Simulation summary

According to r2SCAN, PdPtV [Imm2] has a DOS(E_F) of 0.57 per eV per atom.
According to r2SCAN, Fe2Ge3Y3 [Cmcm] has a DOS(E_F) of 0.46 per eV per atom.
According to r²SCAN+rVV10, BiNb3Te3 [P63/m] has a DOS(E_F) of 0.36 per eV per atom.
According to r2SCAN, Ca4Mg [C2/m] has a DOS(E_F) of 1.02 per eV per atom.
At the r2SCAN level, O6PdRuSr [P312] shows a DOS(E_F) of 0.32 per eV per atom.
At the r2SCAN level, B2NiRu2 [P4/mbm] shows a DOS(E_F) of 0.61 per eV per atom.
According to r2SCAN, AcHHgMg [P4/nmm] has a DOS(E_F) of 0.49 per eV per atom.
At the r2SCAN level, TiZn6 [R-3m] shows a DOS(E_F) of 0.48 per eV per atom.
According to r2SCAN, ScZr3P4 [P2/c] has a DOS(E_F) of 0.39 per eV per atom.
According to r²SCAN+rVV10, BiNSnSr2 [P4/mmm] has a DOS(E_F) of 0.24 per eV per atom.
At the r2SCAN level, AgIr2Mg3Y3 [P-62m] shows a DOS(E_F) of 0.64 per eV per atom.
At the r2SCAN level, AuBaGa3 [I4mm] shows a DOS(E_F) of 0.40 per eV per atom.
According to r²SCAN+U, Nb2O14Ti5 [Cmmm] has a DOS(E_F) of 0.14 per eV per atom.
At the r²SCAN+rVV10 level, La4CSb2 [I4/mmm] shows a DOS(E_F) of 0.81 per eV per atom.
According to r2SCAN, Sr2Cu5Ge3 [Ibam] has a DOS(E_F) of 0.36 per eV per atom.
At the r2SCAN level, Co2In7La3 [Cmmm] shows a DOS(E_F) of 0.44 per eV per atom.
At the r²SCAN+U level, Ag3Mn4O12Sr [Im-3] shows a DOS(E_F) of 0.19 per eV per atom.
According to r2SCAN, Ag2Ge2Nd [I4/mmm] has a DOS(E_F) of 0.21 per eV per atom.
According to r2SCAN, GeSc4Zn3 [R-3m] has a DOS(E_F) of 0.71 per eV per atom.
At the r2SCAN level, Ca2Sc4P3O2 [I4/mmm] shows a DOS(E_F) of 0.39 per eV per atom.
At the r2SCAN level, Pt7Si2Zn [I4/mmm] shows a DOS(E_F) of 0.40 per eV per atom.
According to r2SCAN, AgHf3Rh4 [R-3m] has a DOS(E_F) of 0.62 per eV per atom.
According to r2SCAN, CaLaPd2Cu2 [P-3m1] has a DOS(E_F) of 0.30 per eV per atom.
According to r2SCAN, CrVW [I4mm] has a DOS(E_F) of 0.41 per eV per atom.